{"formula": "C5H9NO6S", "sg": "P-1, no. 2", "case": "uniaxial [001] strain of +3%", "xc": "rVV10", "energy relative to the unstrained structure [meV/atom]": 0.708, "uniaxial stress (tension positive) [GPa]": 0.791}
{"formula": "β-MoGe2", "sg": "I4/mmm", "case": "+1.2% biaxial strain in the (100) plane", "xc": "PET-OMat-S (machine-learned potential)", "energy relative to the unstrained structure [meV/atom]": 4.032, "mean in-plane stress (negative in compression) [GPa]": 3.455}
{"formula": "barium magnesium copper arsenide Ba3Mg2Cu2As4", "sg": "P-3m1, no. 164", "case": "uniaxial [11-20] strain of +2%", "xc": "PBEsol", "energy relative to the unstrained structure [meV/atom]": 2.709, "uniaxial stress (tension positive) [GPa]": 1.733}
{"formula": "ZnCd3S2Te2", "sg": "R3m, no. 160", "case": "-0.5% (0001) biaxial strain", "xc": "optB88-vdW", "energy relative to the unstrained structure [meV/atom]": 0.384, "mean in-plane stress (negative in compression) [GPa]": -0.422}
{"formula": "Bi-I", "case": "[1-100]–[11-20] shear strain: +0.75%", "xc": "MACE-MPA-0 (machine-learned potential)", "energy relative to the unstrained structure [meV/atom]": 0.084, "shear stress [GPa]": 0.102}
{"formula": "cesium mercury telluride Cs2Hg2Te3", "sg": "C2/m, no. 12", "case": "[100]–[010] shear strain: +1.5%", "xc": "r2SCAN", "energy relative to the unstrained structure [meV/atom]": 0.298, "shear stress [GPa]": 0.150}
{"formula": "VPd3", "sg": "Pm-3m", "case": "+4.5% uniaxial strain along [001]", "xc": "MEAM (force field)", "energy relative to the unstrained structure [meV/atom]": 10.15, "uniaxial stress (tension positive) [GPa]": 5.235}
{"formula": "CF-type Al2CaO4", "case": "+1.5% (001) biaxial strain", "xc": "PET-OMat-S (machine-learned potential)", "energy relative to the unstrained structure [meV/atom]": 4.788, "mean in-plane stress (negative in compression) [GPa]": 5.110}
{"formula": "SbGaO2Se", "sg": "P4mm, no. 99", "case": "(001) in-plane biaxial strain of +1.5%, no out-of-plane cell relaxation", "xc": "MACE-MPA-0 (machine-learned potential)", "energy relative to the unstrained structure [meV/atom]": 5.226, "mean in-plane stress (negative in compression) [GPa]": 3.199}
{"formula": "titanium telluride Ti3Te4", "sg": "R-3, no. 148", "case": "-2% (0001) biaxial strain", "xc": "r2SCAN", "energy relative to the unstrained structure [meV/atom]": 2.828, "mean in-plane stress (negative in compression) [GPa]": -0.795}
{"formula": "Ag7Ge", "sg": "Fm-3m", "case": "+1% biaxial strain in the (001) plane, other dimensions held", "xc": "GFN1-xTB (tight binding)", "energy relative to the unstrained structure [meV/atom]": 2.484, "mean in-plane stress (negative in compression) [GPa]": 2.055}
{"formula": "InGeP", "sg": "P3m1, no. 156", "case": "-0.75% (0001) biaxial strain", "xc": "PET-OMat-S (machine-learned potential)", "energy relative to the unstrained structure [meV/atom]": 1.174, "mean in-plane stress (negative in compression) [GPa]": -0.985}
{"formula": "AgGaP2Se6", "sg": "P-31c", "case": "-0.5% biaxial strain in the (0001) plane", "xc": "r²SCAN+D3(BJ)", "energy relative to the unstrained structure [meV/atom]": 0.516, "mean in-plane stress (negative in compression) [GPa]": -0.651}
{"formula": "Au8Ag", "sg": "I4/mmm", "case": "-1% uniaxial strain along [110]", "xc": "PET-OMat-S (machine-learned potential)", "remark": "doubtful: it relaxed to a cell whose proportions differ from the given one's by over 8%", "energy relative to the unstrained structure [meV/atom]": 0.206, "uniaxial stress (tension positive) [GPa]": -0.270}
{"formula": "SnHf2GeO8", "sg": "I-4m2, no. 119", "case": "[110]–[001] shear strain: +0.75%", "xc": "PET-OMAD-S+D3(BJ) (machine-learned potential)", "energy relative to the unstrained structure [meV/atom]": 0.138, "shear stress [GPa]": 0.508}
{"formula": "calcium vanadium oxide CaV2O6", "sg": "C2/m, no. 12", "case": "uniaxial [010] strain of -1.5%", "xc": "PBEsol", "energy relative to the unstrained structure [meV/atom]": 1.297, "uniaxial stress (tension positive) [GPa]": -2.069}
{"formula": "BaZnO2", "sg": "P3121", "case": "+2% uniaxial strain along [0001], other dimensions held", "xc": "MACE-MPA-0 (machine-learned potential)", "energy relative to the unstrained structure [meV/atom]": 2.393, "uniaxial stress (tension positive) [GPa]": 2.130}
{"formula": "cobalt palladium silicide Co2PdSi2", "sg": "P4/mbm, no. 127", "case": "+2.4% (100) biaxial strain", "xc": "r2SCAN", "remark": "doubtful", "energy relative to the unstrained structure [meV/atom]": 15.17}
{"formula": "lead tin magnesium telluride PbSnMgTe3", "sg": "Imm2, no. 44", "case": "+3% (100) biaxial strain", "xc": "vdW-DF2", "energy relative to the unstrained structure [meV/atom]": 10.20, "mean in-plane stress (negative in compression) [GPa]": 1.401}
{"formula": "Zr8V", "sg": "I4/mmm", "case": "-1.5% biaxial strain in the (001) plane", "xc": "r2SCAN", "remark": "doubtful", "energy relative to the unstrained structure [meV/atom]": 3.962}
{"formula": "In2AgAu3Sn3", "sg": "P3m1", "case": "+2.25% shear strain between [11-20] and [0001]", "xc": "PBEsol", "energy relative to the unstrained structure [meV/atom]": 0.278, "shear stress [GPa]": 0.250}
{"formula": "intermetallic Au4Cu3In", "sg": "I4/mmm, no. 139", "case": "uniaxially strained by +2.4% along [100], zero transverse strain", "xc": "PET-OMAD-S (machine-learned potential)", "energy relative to the unstrained structure [meV/atom]": 4.505, "uniaxial stress (tension positive) [GPa]": 3.806}
{"formula": "rubidium silver hafnium telluride Rb2Ag2HfTe4", "sg": "C2/m, no. 12", "case": "-1% (001) biaxial strain", "xc": "PBEsol", "energy relative to the unstrained structure [meV/atom]": 1.251, "mean in-plane stress (negative in compression) [GPa]": -0.642}
{"formula": "ordered In0.875Al0.125Sb", "sg": "Amm2, no. 38", "case": "uniaxially strained by -3% along [010], zero transverse strain", "xc": "PBEsol", "energy relative to the unstrained structure [meV/atom]": 6.956, "uniaxial stress (tension positive) [GPa]": -2.326}
{"formula": "barium titanium oxide BaTi2O5", "sg": "C2/m, no. 12", "case": "[100]–[010] shear strain: +3.38%", "xc": "PBEsol", "energy relative to the unstrained structure [meV/atom]": 3.763, "shear stress [GPa]": 2.855}
{"formula": "Bi2O2Se", "sg": "I4/mmm, no. 139", "case": "uniaxially strained by +1.5% along [100], zero transverse strain", "xc": "LDA", "energy relative to the unstrained structure [meV/atom]": 2.126, "uniaxial stress (tension positive) [GPa]": 2.452}
{"formula": "barium molybdenum oxide Ba3MoO6", "sg": "C2/m, no. 12", "case": "[100]–[010] shear strain: +2.25%", "xc": "PET-MAD-S 1.6 (machine-learned potential)", "energy relative to the unstrained structure [meV/atom]": 0.248, "shear stress [GPa]": 0.244}
{"formula": "AsTe", "sg": "Fm-3m, no. 225", "case": "[001]–[110] shear strain: +3.6%", "xc": "HSE06", "remark": "doubtful: the k-mesh, or the interpolation on it, may be too coarse", "energy relative to the unstrained structure [meV/atom]": 0.978, "shear stress [GPa]": 0.495}
{"formula": "In2Cu2Te3S", "sg": "C2, no. 5", "case": "uniaxially strained by +2.4% along [001], zero transverse strain", "xc": "PBEsol", "energy relative to the unstrained structure [meV/atom]": 3.345, "uniaxial stress (tension positive) [GPa]": 1.730}
{"formula": "uranium gold antimonide UAuSb2", "sg": "P4/nmm, no. 129", "case": "+3% (001) biaxial strain", "xc": "SevenNet-0 (machine-learned potential)", "energy relative to the unstrained structure [meV/atom]": 10.48, "mean in-plane stress (negative in compression) [GPa]": 2.285}
{"formula": "Ga4InP3Sb2", "sg": "Imm2, no. 44", "case": "uniaxially strained by +1.6% along [001], zero transverse strain", "xc": "N12", "energy relative to the unstrained structure [meV/atom]": 1.763, "uniaxial stress (tension positive) [GPa]": 1.628}
{"formula": "Ag2GeSiTe4", "sg": "Fmm2, no. 42", "case": "uniaxial [001] strain of +1%", "xc": "PET-OMat-S (machine-learned potential)", "energy relative to the unstrained structure [meV/atom]": 0.185, "uniaxial stress (tension positive) [GPa]": 0.187}